- Sn monomer at an A step (square microfacet) on Os(0001): r2SCAN+rVV10 distance to the nearest Os atom (at the step's foot) 2.82 Å, Bader charge (at the step's foot) 0.42 e, magnitude of its Hirshfeld spin moment (at the step's foot) 0.00 μB